Simulation summary

Calculations on a (100) film of Y2Zn2Al (about 10 Å thick (on the ordered crystal's own axes), with Gd for the outermost Y) with HSE06 hybrid DFT yield a workfunction of 2.8 eV.

Calculations on the (001) facet of AuLa2 [Pnma] (4.7 Å thick) with HSE06 hybrid DFT yield a workfunction of 2.5 eV.

With DFT-LDA, we obtain for the (100) facet of SnFe2U2 [P4/mbm] (3.6 Å thick) a workfunction of 3.3 eV.

Calculations on the (010) facet of Ga2CaSr [Amm2] (4.1 Å thick) with DFT-LDA (remark: doubtful) yield a workfunction of 1.6 eV.

Calculations on the (001) facet of Ni4Cr [I4/m] (6.9 Å thick) with GGA-PBEsol yield a workfunction of 4.9 eV.

Calculations on the (100) facet of ZrHf2N [Cmmm] (7.2 Å thick) with GGA-PBEsol yield a workfunction of 4.0 eV.

With r2SCAN meta-GGA, we obtain for the (001) facet of CuIrRu [P4/nmm] (10.8 Å thick) a workfunction of 5.2 eV.

With DFT-LDA, we obtain for the (100) facet of Sn4Co [P4/nbm] (6.2 Å thick) a workfunction of 4.6 eV.

Calculations on the (001) facet of Nb2Ti [I4/mmm] (9.6 Å thick) with optB88-vdW yield a workfunction of 3.4 eV.

With HSE06 hybrid DFT, we obtain for the (010) surface of SrCu2In5 [C2/m] (7.8 Å film) a workfunction of 4.0 eV.

In experiments on SrB6 (Pm-3m), the work function is 2.67 eV (thermionic emission). With GGA-PBEsol, we obtain for the (110) facet of SrB6 [Pm-3m] (11.8 Å thick) a workfunction of 4.9 eV.

Calculations on the (10-10) surface of Sr3PtGa3Ge2 [P-62m] (12.4 Å film) with GGA-PBEsol yield a workfunction of 2.7 eV.

Calculations on the (110) facet of Al2Ru3TaTi4 [P4mm] (4.3 Å thick) with r2SCAN meta-GGA yield a workfunction of 4.3 eV.

Calculations on the (001) facet of VHf2C3 [I4/mmm] (13.3 Å thick) with DFT-LDA yield a workfunction of 3.9 eV.

Calculations on the (101) facet of Pt5Y4Ca [P4/mmm] (6.8 Å thick) with r2SCAN meta-GGA yield a workfunction of 3.6 eV.

Calculations on the (010) facet of Mo3Ti [Cmmm] (9.0 Å thick) with HSE06 hybrid DFT yield a workfunction of 4.6 eV.